Within vdW-DF2, trigonal Sc2TeSe in No. 156 (-1.6% biaxial strain parallel to (0001)) (remark: doubtful: the average over energy may be far from the value at the Fermi level itself, and can even change the other way) is found to have a density of states within about 0.4 eV of the Fermi level of 0.601 states/eV per atom.
Within PET-OMat-S (machine-learned potential), rhombohedral B4NPSb2 in No. 160 (remark: without LO-TO splitting) is found to have a top optical phonon of 934 cm⁻¹.
Within GFN1-xTB (tight binding), tetragonal Al3Ga2As5 in No. 119 (-1.6% biaxial strain parallel to (001)) is found to have a volume of 22 Å³ per atom.
Within GGA-PBE, trigonal ScBN2 in No. 156 is found to have a hole mass (harmonic mean over directions) of 1.138 m_e.
Within GGA-PBE, an atomically thin sheet of HfO2 is found to have a mean in-plane Young's modulus of the sheet of 160.3 N/m.
Within r²SCAN, CuAu-I ordered InGaAs2 in P-4m2 (+1.6% biaxial strain in the (001) plane, other dimensions held) is found to have a lowest optical phonon at the zone centre (negative if imaginary) of 69.15 cm⁻¹.
Within PBE0@PBE, orthorhombic SnO in No. 31 ([001] axis strained uniaxially by -0.5%) is found to have a theoretical smallest direct gap of 3.218 eV. In experiments on unstrained SnO (P4/nmm), the smallest direct gap is 2.27 eV.
Within MACE-MPA-0 (machine-learned potential), rhombohedral PdCoIr2Si8 in No. 166 is found to have an elastic constant C44 of 37.00 GPa.